Calculated properties

HSE06 on r2SCAN+rVV10 geometries predicts that wurtzite ZnO with Li on 8.33% of the cation sites and Y on 8.33% of the cation sites (stress-free, one quasi-random Zn40Li4Y4O48 cell, lowest unconstrained path found for polarization reversal in 48 formula units) has a calculated band gap (at the transition state) of 2.7 eV.
HSE06 on r2SCAN+rVV10 geometries predicts that α-PbO2-type TiO2 with 2 W for Ti and 1 Ti vacancy in 16 formula units (lowest arrangement found, stress-free, space group C2) (remark: not checked against measurements; the α-PbO2-type cell's phonons weren't tested) has a calculated band gap of 4.0 eV.
rev-vdW-DF2 gives a bilayer of GaSe-type Ga2SSe (Se-Ga-Ga-S from the bottom) on HfS2 in AbC BccB stacking (sites lettered from the bottom, anions in capitals, strained to a common lattice) (remark: not checked against measurements) a calculated band gap of 0.8 eV.
HSE06 on r2SCAN+rVV10 geometries gives polar o-HfO₂ with 6.25% of the cations replaced by La and 1.56% of the O sites left vacant as compensation ((111) film at 0% biaxial strain, one quasi-random Hf30La2O63 cell, uniform polarization reversal through the tetragonal structure) (remark: the tetragonal structure is distorted) a calculated band gap (at the transition state) of 5.8 eV.
HSE06 on r2SCAN+rVV10 geometries gives polar orthorhombic (Pca21) ZrO2 with Mg on 3.12% of the cation sites, compensating vacancies on 1.56% of the O sites and uncompensated vacancies on 1.56% of the O sites (stress-free, one quasi-random Zr31MgO62 cell, uniform polarization reversal through the tetragonal structure) a calculated band gap (at the transition state) of 2.3 eV.
HSE06 on r2SCAN+rVV10 geometries gives tetragonal (P42/nmc) Hf0.5Zr0.5O2 with N on 3.12% of the anion sites and compensating vacancies on 1.56% of the O sites (clamped to the polar phase's (001) plane at -2% biaxial strain, in its own lowest orientation, one quasi-random Hf16Zr16O61N2 cell) (remark: not checked against measurements) a calculated band gap (counting any defect levels) of 5.1 eV.
PBEsol predicts that P42/nmc-phase ZrO₂ whose cation sites are 12.5% Al and whose O sites are 3.12% vacant, the vacancies compensating the dopant (clamped to the polar phase's (111) plane at +2% biaxial strain, in its own lowest orientation, one quasi-random Zr28Al4O62 cell) (remark: not checked against measurements; the tetragonal cell is distorted, and is tetragonal only on average) has a calculated band gap (counting any defect levels) of 3.8 eV.
r2SCAN+rVV10 gives polar orthorhombic (Pca21) ZrO2 with La on 6.25% of the cation sites and Ta on 6.25% of the cation sites (clamped to the polar phase's (001) plane at 0% biaxial strain, in its own lowest orientation, one quasi-random Zr28La2Ta2O64 cell) (remark: not checked against measurements) a calculated band gap (counting any defect levels) of 4.1 eV.
r2SCAN predicts that Zn-doped antipolar orthorhombic Pbca Hf₀.₅Zr₀.₅O₂ with 3.12% Zn on the cation sites and 1.56% charge-compensating O vacancies on the O sites (clamped to the polar phase's (111) plane at +2% biaxial strain, in its own lowest orientation, one quasi-random Zr16Hf15ZnO63 cell) (remark: not checked against measurements) has a calculated band gap (counting any defect levels) of 4.1 eV.
HSE06 on r2SCAN+rVV10 geometries gives wz-GaN:Be,Zr with 4.17% Be and 4.17% Zr as percentages of all cation sites (stress-free, one quasi-random Ga44Be2Zr2N48 cell) (remark: this method missed its lab check) a calculated band gap (counting any defect levels) of 3.3 eV.
PBEsol predicts that tetragonal (P42/nmc) Hf0.5Zr0.5O2 with Sr on 3.12% of the cation sites and compensating vacancies on 1.56% of the O sites (clamped to the polar phase's (001) plane at -3% biaxial strain, in its own lowest orientation, one quasi-random Zr16Hf15SrO63 cell) (remark: not checked against measurements) has a calculated band gap (counting any defect levels) of 4.0 eV.
HSE06 on r2SCAN+rVV10 geometries gives AlN in the flat-layer P6_3/mmc-type hexagonal structure (planarity imposed), with B on 8.33% and Y on 8.33% of cation sites (stress-free, one quasi-random Al40B4Y4N48 cell) (remark: this method missed its lab check) a calculated band gap (counting any defect levels) of 3.8 eV.
HSE06 on r2SCAN+rVV10 geometries predicts that wurtzite AlN with Be on 12.5% of the cation sites and Sn on 12.5% of the cation sites (stress-free, one quasi-random Al36Be6Sn6N48 cell, lowest unconstrained path found for polarization reversal in 48 formula units) has a calculated band gap (at the transition state) of 3.3 eV.